Simulation summary

Calculations on a pair made of boron substituting for gallium and a gallium vacancy in zincblende GaAs (F-43m) (charge -2, spin 1/2, about Cs symmetry, nucleus: As with 3 Ga at 2.42 to 2.45 Å, 3.78 Å from the atom with the most spin, mean of 2 alike) with r2SCAN on HSE06 geometries (remark: the isotropic part lacks core polarization; in a test radical the isotropic part was over 25% off the all-electron value) yield an isotropic ⁷⁵As hyperfine coupling a of 131 MHz and an axial ⁷⁵As hyperfine coupling b (A∥ = a + 2b) of 13.5 MHz.